First-principles data

formula, symmetry, system, theory, remark, result
strontium tin oxide Sr2SnO4, P4_2/ncm, "Mn_Sn center, site fraction 1/4", SCAN+rVV10, doubtful: it includes the strain energy of another functional's geometry, substitution energy E_sub -1.0 eV
Cu2HgGeS2Te2(110) slab, Fmm2, film 11.6 angstroms in thickness, HSE06 hybrid DFT, -, IP 5.8 eV